DFT results

Within AM05, the point defect In_Ga^{0} (site 1 of 2) in Ga2In3P4As (Cm, #8) (30-atom cell) is found to have a computed width of the largest electronic gap close to EF of 0.661 eV and a computed energy of the lowest unoccupied state relative to the highest occupied state of 0.661 eV.
Within DFT-LDA, a (110)-oriented film of Pt5Rh4 (about 12 Å thick ({100} on the underlying cubic axes)) is found to have a DOS near EF (about ±0.2 eV) of 1.902 states/eV per atom.
Within GGA-PBEsol, Ba3Sr4 (I4/mmm) is found to have a DOS near EF (about ±0.2 eV) of 1.260 states/eV per atom, a VRH shear modulus G of 6.02 GPa, a Young's modulus (Voigt–Reuss–Hill average) of 15.25 GPa, an elastic modulus C11 of 13.19 GPa, an elastic modulus C12 of 9.48 GPa and an elastic modulus C13 of 9.83 GPa.
TiScP (P4/nmm, #129) was studied in GGA-PBEsol, where its bulk modulus equals 130 GPa.
Within PBEsol+SOC, H substituting for O in Ni2SiO4 (Fd-3m) (12.5% H) is found to have a M_tot per cell of 6.984 μ_B, a maximum local spin moment of 1.572 μ_B and a maximum absolute site-resolved orbital moment m_orb of 0.152 μ_B.
Within r²SCAN, Ti5Ru4Zn (P4/mmm) is found to have a DOS near EF (about ±0.4 eV) of 0.321 states/eV per atom.
InAl5Sb6 (P31m, #157) was studied in HSE, where its mean atomic volume equals 30.2 Å3/atom.
The point defect Pt_Cd in chalcopyrite cadmium silicon phosphide (1 in 10) was studied in HSE, where its lattice constant a equals 5.692 angstrom, its unit-cell parameter c equals 10.31 angstrom, its average nearest-neighbor distance at the 4-coordinate dopant site equals 2.363 angstrom and its atomic volume change ΔΩ/Ω0 equals -1.660 %.
A (100) film of YScGa (about 8 Å thick (on the ordered crystal's own axes), with Al for the outermost Ga) was studied in GGA-PBEsol, where its E_vac − EF equals 4.06 eV.
Within r²SCAN, the (100) surface of V5TaC4 (C2/m, #12) (18.4 Å film) is found to have a mean nearest-neighbour distance of 2.018 angstrom, a slab thickness between the outermost nuclei of 16.84 angstrom and a shortest nearest-neighbor distance of 1.959 angstrom.
TiZr3Se4 (Fdd2, #43) was studied in r²SCAN, where its mean atomic volume equals 19.4 Å3/atom.
Within r2SCAN+rVV10, the point defect C_B in Mn2LaBSi2 (P4/mmm, #123) (1 in 4) (remark: doubtful) is found to have a substitutional energy of 0.29 eV.
Within PET-OMat-S (machine-learned potential), Pb2CdSeTe2 (Imm2) is found to have a formation energy per atom of -0.41 eV per atom.
Within vdW-DF3-opt1, the point defect Li_Cu in CoFeCuGe2 (Pmma, #51) (25% Li) is found to have a DOS near EF (about ±0.4 eV) of 0.639 states/eV per atom.
The (100) surface of Zn2MgS3 (I-4m2, #119) (3.8 Å film) was studied in GGA-PBEsol, where its E_vac − E_CBM equals 3.32 eV.
The (11-20) surface of GaBP2 (P3m1, #156) (3.5 Å film) was studied in r²SCAN, where its computed lowest direct bandgap equals 1.824 eV.
Within HSE, the (110) surface of BiGaSe3 (P21/m) (13.9 Å film) is found to have a mean nearest-neighbour distance of 2.503 angstrom, a slab thickness between the outermost nuclei of 13.65 angstrom and a shortest nearest-neighbor distance of 2.301 angstrom.
Zr3PbBa2O9 (C2, #5) was studied in optB86b-vdW (remark: doubtful: it includes the strain energy of another functional's geometry), where its excess enthalpy over a mechanical mixture of Amm2 PbZrO3 and Amm2 BaZrO3 equals 3.025 meV per atom.
Within r2SCAN+D3(BJ), the (110) surface of TiHf4N5 (I4/m, #87) (19.9 Å film) is found to have a DOS near EF (about ±0.2 eV) of 0.405 states/eV per atom.
Cu4Co3 (R3, #146) was studied in r²SCAN, where its total magnetic moment per atom equals 0.76 μ_B/atom.
The point defect Sb_Zn^{0} in ZnK2Cs2Sb2 (R-3m, #166) (28-atom cell, from the pure elements) was studied in r2SCAN+D4, where its defect formation enthalpy ΔHf equals 0.44 eV.
Co2C (dicobalt carbide) (Pnnm, #58) was studied in OFR2, where its DOS near EF (about ±0.4 eV) equals 1.050 states/eV per atom.
Within DFT-LDA, Sn2ZrHf5Ge (Amm2, #38) is found to have a DOS near EF (about ±0.4 eV) of 0.526 states/eV per atom.
Within GGA-PBEsol, RhSc2GeSi (C2/m, #12) is found to have a bulk modulus of 126 GPa.
The point defect Si_Se^{0} in a sheet of Si2Se (24-atom cell) was studied in r²SCAN, where its E_vac − E_CBM equals 4.63 eV.
Within optB88-vdW, the (110) surface of Cu3Ag7 (P4/mmm, #123) (4.0 Å film) is found to have a DOS near EF (about ±0.2 eV) of 0.287 states/eV per atom.
Within r2SCAN+rVV10, the point defect Ge_Ni^{0} (site 2 of 4) in Ni5Ti5Ge6 (Pm, #6) (32-atom cell) is found to have a DOS near EF (about ±0.4 eV) of 0.563 states/eV per atom.
The point defect Va_Hf^{0} in Co4VHf (F-43m, #216) (24-atom cell) was studied in r²SCAN (remark: doubtful), where its M_tot per cell equals 29.75 μ_B.
Within HSE, a neutral N interstitial in LaPd4P2 (P42/mnm) (28-atom cell) is found to have a DOS near EF (about ±0.4 eV) of 0.416 states/eV per atom.
CuBaP2O7 (P-1, #2) was studied in AM05 (remark: doubtful), where its computed width of the largest electronic gap close to EF equals 4.019 eV.
The (010) surface of Bi2Te2Se (P21/m, #11) (8.7 Å film) was studied in GGA-PBEsol (remark: doubtful: the cells may differ in a second way, such as a distortion that only some of them made, so their differences needn't come from the stated change), where its surface energy per unit area equals 0.28 J/m2.
Al4CoRu3 (Fmmm, #69) was studied in GGA-PBEsol, where its mean atomic volume equals 12.7 Å3/atom.